Calculations on the reaction Hf(NMe2)4 → C8H23HfN4* + H* (by C-H scission; Hf(NMe2)4 = tetrakis(dimethylamido)hafnium) at a full inhibitor layer of 3-hexyne (bound by hexyne → C6H9* + ½ H2; 3.4 per nm²) on bare (110) face of tungsten (surface cell area 1.48 nm², p = 10 Pa) with transition-state theory on optB88-vdW//r²SCAN+rVV10 (remark: not checked against measurements; a product has no bond to the surface, and might desorb; an unconfirmed saddle; with estimated vibrations) yield a log10 of the reverse rate constant in s⁻¹ (250 °C) of 4.4.